First-principles data

Compound; System; Functional; dNN(Co–C) at q = +1 [Å]; Distance of the Co atom from the lattice site, charge +1 [Å]; dNN(Co–C) at q = 0 [Å]; Distance of the Co atom from the lattice site, charge 0 [Å]; dNN(Co–C) at q = -1 [Å]; Distance of the Co atom from the lattice site, charge -1 [Å]
4H-SiC; Co(Si) center, at the 2b Wyckoff position with 4 C nearest neighbours, average distance 1.89 Å; DD-RSH-CAM; 2.01; 0.01; 1.98; 0.04; 1.99; 0.01